First-principles data

PBEsol run on monoclinic AuPd7 [#12] finished: computed energy band gap = 0.00 eV
DD-r2SCANH run on tetragonal SrBaLi2Sb2 [#115] finished: computed energy band gap = 2.47 eV
HSE06 run on Sc3GaN4 [C2/m] finished: computed energy band gap = 1.65 eV
optB88-vdW run on trigonal Zn2SCl2 [#164] finished: computed energy band gap = 1.40 eV